PET-MAD-S 1.6 (machine-learned potential) gives tetragonal Al1 Mo2 Rh1 [P4/mmm] a formation energy from the elements of -0.29 eV per atom.
AM05 gives Ti2Ag3 [C2/m] an electronic DOS in a window of about ±0.2 eV centered on the Fermi energy of 1.111 states/eV per atom, a near-E_F spin polarization of 19.55 % and a highest spin magnetic moment among all atomic sites of 0.880 μ_B.
DFT (PBEsol) predicts that orthorhombic Al3 Bi2 In1 Sb2 [Fmm2] has a modulus of rigidity (Hill average) of 22.75 GPa, a polycrystalline Young's modulus (Hill) of 58.36 GPa, a highest zone-center phonon frequency of the computed cell of 308.8 cm-1, an In2SbBi–Al2SbBi mixing energy (P-4m2 endmembers as reference) of 3.246 meV per atom, a ν_H of 0.283 and a longitudinal wave velocity of the polycrystalline aggregate of 3.663 km s⁻¹.
r2SCAN+D3(BJ) predicts that Ga2InSbTe6 [Cm] has a calculated direct gap E_g,dir of 0.633 eV.
DFT-LDA gives tetragonal K3VO4 (tripotassium orthovanadate) [I-42m] (+2% biaxial strain in the (001) plane) a calculated direct gap E_g,dir of 3.564 eV.
r2SCAN50 predicts that orthorhombic Ag1 Na1 Rb2 Se4 Ti1 [C222] has a calculated bandgap of 4.79 eV.
SCAN gives trigonal Al3 As2 P1 [P3m1] an effective mass of electrons of 0.32 mₑ.
r2SCAN+rVV10 predicts that NiTa2S2O4 [Cm] (remark: doubtful: it includes the strain energy of another functional's geometry) has a formation energy from the elements of -1.99 eV per atom.
DFT (PBEsol) predicts that orthorhombic Ag1 Lu1 O1 S1 [Cmme] (on the lattice of LuAuOS) has a calculated bandgap of 1.12 eV.
GW (G₀W₀@r2SCAN) gives triclinic Ag2 Bi1 Br3 Cl3 Na1 [P1] a calculated bandgap of 4.23 eV.
WC predicts that β-AgMgSb has an electronic DOS in a window of about ±0.4 eV centered on the Fermi energy of 0.350 states/eV per atom.
TM predicts that cubic Pb1 S4 Zn3 [P-43m] has a mean atomic volume of 22.7 Å³ per atom.